Computed values

[vdW-DF-cx] trigonal HgGaI (P3m1, trigonal): formation enthalpy = -0.34 eV atom⁻¹